DFT results

With r2SCAN+rVV10, we obtain for the InZr2Se4(001) surface in P2/m a surface energy γ of 0.17 J m⁻².
With r2SCAN, we obtain for the HfZrRuPtSb2(010) surface in Pmm2 (remark: may be polar) a surface energy γ of 1.72 J m⁻².
With r2SCAN, we obtain for the AgGa3(10-11) surface in R-3m a surface energy γ of 0.53 J m⁻².
With r2SCAN, we obtain for the TiSn6O8(331) surface in F-43m a surface energy γ of 0.40 J m⁻².